Computed values

Crystal, Space group, System, Method, Remark, Result
p(2×2) asymmetric-dimer reconstruction of clean Si(100), -, "C atom (bonded to N and 2 C; one of 2 alike) of intact adsorbed benzotriazole, θ = 0.85 nm⁻²", PBEsol ΔSCF on r²SCAN+rVV10 geometries, "not checked against measurements; less sure, as electrons probably drifted into a level that the hole pulls down", "core-level C 1s binding-energy shift (relative to C bonded to N and 2 C in gaseous benzotriazole, a mean over 2 such atoms) -0.55 eV"
monoclinic hafnium(IV) oxide, #14, "Sn_Hf–W_Hf, global-minimum configuration found for each charge state", r²SCAN, the supercell may bias an open shell's anisotropy; not checked against measurements, "dE_f/dε for biaxial strain in the (001) plane, tension positive, q = 0 57 meV/%; strain derivative of the defect formation energy under uniaxial tension along [100], charge state 0 3 meV/%"
glassy Hf2Si2O5N2, -, "one He atom, at one cell's bottleneck, in a ring of 2 Hf, 6 Si, 1 N and 7 O atoms, centred 1.97 Å from the nearest atom of the undisturbed glass, closest contact He to O 2.19 Å", rev-vdW-DF2 on r²SCAN+rVV10 geometries, not checked against measurements; a learned potential made the glass, "permeation barrier (highest point on the lowest-barrier path through the glass, relative to the free gas) 0.68 eV; percolation barrier for diffusion through the glass, measured from the deepest site 0.71 eV"
amorphous In-Ga-Zn-O (In:Ga:Zn = 5:1:3), -, "O atom (bonded to 3 In and 1 Zn; 3.86 Å from the defect) at an O vacancy (charge 0; the missing O was bonded to 2 In, 1 Ga and 1 Zn; nearest metals In at 1.7 Å, In at 1.9 Å, Zn at 2.6 Å, Ga at 3.2 Å and Ga at 3.3 Å)", HSE06 on r²SCAN geometries, "such values missed their lab check; a learned potential made the glass; the sign means little, as η is near 1", C_Q(¹⁷O) -3.60 MHz
MgO, Fm-3m, "Ga on Mg's site next to Sc on Mg's site, charge +1, spin 1/2, about C2v symmetry, nucleus: O with 4 Mg at 2.02 to 2.14 Å and 1 Sc at 2.10 Å, 2.36 Å from the atom with the most spin, mean of 2 alike", r²SCAN on HSE06 geometries, this charge is never the stable one, eQV_zz/h at the ¹⁷O nucleus 0.38 MHz; Voronoi spin population of the atom 0.095 electrons
clean Mo(110), -, "gain peak (mostly the C-C stretch of CH bonded to two C and Mo) in the infrared difference spectrum (after less before, reacting groups only, field normal to the surface, 20 cm-1 line width) of the step aniline → NHPh* + H* (aniline dissociates at a bond to H), simulation cell of 1.1 nm²", r²SCAN+rVV10, not checked against measurements; the product may have lower forms, IR intensity gained per cell (single-line equivalent at equal height) 1.5 km/mol
(111) surface of germanium with every outermost atom terminated by a single hydrogen atom, -, "etch step (*Ge)SiF3 + HCl(g) → *GeH + SiClF3(g) (HCl breaking the last Si-Ge back bond), in-plane cell area of 1.25 nm²", transition-state theory on HSE06-D3(BJ)//r²SCAN+rVV10 with a ωB97M-V cluster correction, r2SCAN+rVV10 missed its lab check on barriers, log10 of the rate of passage through the TS in s⁻¹ per free site from the gas-phase reactant at 1 Torr and 25 °C -24.4; log10 of the rate of passage through the TS in s⁻¹ per free site from the gas-phase reactant at 1 Torr and 250 °C -12.7; log10 of the rate of passage through the TS in s⁻¹ per free site from the gas-phase reactant at 1 Torr and 600 °C -6.4; log10 of the rate constant in s⁻¹ for reaction from the adsorbed state at 25 °C -18.3; log10 of the rate constant in s⁻¹ for reaction from the adsorbed state at 250 °C -5.6
monoclinic Al7BN8, #8, "Si_i, atomically ordered alloy, growth limit most favourable to defect formation, silicon chemical potential of 0 eV measured from the element", r²SCAN with HSE06 band edges, a lower state may be missing; the guest may have taken a host atom's site; an unsure finite-size correction; not checked against measurements, "defect formation energy ΔHD,q (q = +4, EF = EV) -7.21 eV"
wurtzite Al0.67Sc0.33N(0001) film sandwiched between two Pt(111) electrodes under short-circuit boundary conditions, -, "8 cation planes thick, ordered alloy with zigzag chains of the rarer cation, fcc Pt strained to fit the film, abrupt single-domain model, polarized from bottom to top, with one N vacancy in the layer of cation plane 2 from the bottom, one per 55 Å², neutral cell", r²SCAN+rVV10, not checked against measurements, "vacancy formation energy E_f (N2 reference at 0 K, no correction) 3.66 eV; number of electrons accepted from the defect by the atoms of the bottom electrode itself, from Bader charge analysis 0.32; defect-induced change in total Bader electron population of the top electrode's host atoms 0.01"
oxygen interstitial (O_i) in the vicinity of the SiO2–4H-SiC(11-20) interface, -, "located 0.4 Å inside the amorphous SiO2 layer from interface 2, coordinated by 1 C + 2 Si at charge 0 and by 2 Si at charge -2", TASK, one site in one model; its rebonding leaves an atom further out short of a bond; its depth differs with its charge; the same calculation in HSE06 missed its lab check, "effective electron correlation energy, U_eff, of the defect in charge state -1 0.41 eV"
CH3CH2OH* → CH2CH2OH* + H* step on the (0001) facet of Ru precovered with 0.6 p-cymene per nm², -, "1.59 nm² cell, cymene: p-cymene", harmonic transition-state theory on rev-vdW-DF2, this method missed its lab check on clean surfaces' barriers; any barrier to entering the layer is left out, "log₁₀ of the reaction probability per gas-surface collision at 300 °C, without blocking by the layer -3.1"
monoclinic ZrO2, P21/c, "N on O's site next to N on O's site, charge +2, spin 1, on the O site with 3 Zr at a mean 2.09 Å and the O site with 3 Zr at a mean 2.09 Å, about C1 symmetry, nucleus: Zr with 6 O at 2.03 to 2.31 Å and 1 N at 2.35 Å, 3.13 Å from the atom with the most spin", r²SCAN on HSE06 geometries, the ground state is unsure, quadrupolar coupling constant of ⁹¹Zr -30.0 MHz; Voronoi spin population of the atom 0.054 electrons
aqueous-phase dissociation according to [Hg(C2HO4)(H2O)5]⁺ ⇄ H⁺ + [Hg(C2O4)(H2O)3] + 2 H2O, -, "ligand, in any protonation state: oxalate", ωB97M-V/C-PCM//B3LYP-D4 with no outer waters and a literature proton hydration energy, the same calculation in ωB97M-V/SMD missed its lab check, pKa value at 25 °C 0.0
SiCl3CH3 adsorbed on the Si/Ti-terminated Ti5Si3(0001) surface, -, -, r²SCAN+rVV10//rev-vdW-DF2, "the same calculation in rev-vdW-DF2 missed its lab check; run without spin, with rev-vdW-DF2's change with spin added; the program warned about an electronic state", "adsorption energy ΔE_ads (exothermic negative) -1.11 eV; formation energy ΔEf with respect to gaseous CH4, SiH4, HCl and H2 -3.60 eV"
an extra Mo atom in amorphous GeS2, -, mean over cells' lowest sites, r²SCAN, not checked against measurements; a learned potential made the glass; the guest binds to a flaw of the glass in some cells; inside a band, ε(+4/+3) − Ev -0.87 eV; ε(+3/+1) − Ev -0.22 eV
amorphous SiO2 surface with 4.1 OH groups per square nanometer, -, "reaction (O)2GaMe* + H2O → (O)2Ga(OH)* + CH4 (co-reactant's ligand exchange; following O-H* + GaMe3 → O-GaMe2* + CH4 and then O-H* + O-GaMe2* → (O)2GaMe* + CH4; the grafted Ga is bonded to two O of the surface), simulation cell of area 1.45 nm²", HSE06-D3(BJ)//r²SCAN+rVV10, r2SCAN+rVV10 missed its lab check on barriers; one patch of a glass that a learned potential made, activation energy from the adsorbed state 1.76 eV; ETS relative to the separated reactants 0.76 eV; backward activation energy from the adsorbed product complex 1.39 eV